Simulation summary

interstitial hydrogen in amorphous aluminum tin zinc oxide (Al:Sn:Zn = 1:2:4), charge -1, H coordinated to Sn at 1.71 Å, nearest-neighbour O of H at 2.28 Å / r2SCAN meta-GGA (remark: a learned potential made the glass; this method's wavenumbers just missed their lab check) / harmonic ν_max of H 1954 cm⁻¹ / Bader net charge on hydrogen -0.34 e
V_O filled by one H in amorphous In-Sc-O, In:Sc = 5:1, q = -1, H–In = 1.91 and 2.00 Å, nearest O at 2.56 Å from H / r2SCAN meta-GGA (remark: a learned potential made the glass; this method's wavenumbers just missed their lab check) / harmonic ν_max of H 1328 cm⁻¹ / Bader net charge on hydrogen -0.50 e